DFT results

compound; symmetry; functional; shear modulus [GPa]; Young's modulus [GPa]; Poisson ratio; density [g/cm³]; hydrostatic bulk modulus [GPa]; universal anisotropy index
MnNbSe4; C2/m, no. 12; r2SCAN+rVV10; 21.2; 53.0; 0.25; 5.77; 32.1; 1.5
LaRh3C; Pm-3m, no. 221; r2SCAN meta-GGA; 55.0; 151; 0.37; 10.1; 192; 0.00
Ag2FeO4; Fddd, no. 70; r2SCAN+U; 24.4; 67.0; 0.37; 6.02; 76.4; 5.2
Hf2MoPt; Fm-3m, no. 225; r2SCAN meta-GGA; 89.7; 232; 0.30; 15.1; 189; 0.09
YZrSe3; C2, no. 5; r2SCAN+rVV10; 35.6; 88.0; 0.24; 5.42; 55.2; 0.65
ZrCoP; Pnma; r2SCAN meta-GGA; 123; 309; 0.25; 7.27; 205; 0.10
TiCo8; I4/mmm, no. 139; r2SCAN meta-GGA; 86.1; 225; 0.31; 8.51; 195; 1.5
HfTi4Mn5; P4/mmm, no. 123; r2SCAN meta-GGA; 48.6; 120; 0.24; 7.13; 75.8; 0.17
Ba2FeO4; I4/mmm, no. 139; r2SCAN+U; 48.6; 126; 0.29; 6.22; 102; 0.44
Nb3CP; Cmcm, no. 63; r2SCAN meta-GGA; 116; 300; 0.29; 7.58; 233; 0.27
La6CSe3S2; C2/m, no. 12; r2SCAN+rVV10; 44.3; 112; 0.27; 6.09; 80.9; 1.5
CuHg2InSe4; Cm, no. 8; r2SCAN+rVV10; 16.3; 44.5; 0.36; 7.03; 53.5; 0.32
BaZnSi; P63/mmc, no. 194; r2SCAN meta-GGA; 34.1; 82.8; 0.21; 4.76; 48.1; 0.11
K3GaSe3; P21/c; r2SCAN+rVV10; 6.6; 17.8; 0.35; 3.32; 18.7; 4.7
MgMn2F6; P42/mnm; r2SCAN+U; 35.5; 95.0; 0.34; 3.70; 97.4; 2.0
Ag5Se; Cmmm, no. 65; r2SCAN meta-GGA; 20.8; 57.8; 0.39; 9.46; 88.8; 0.49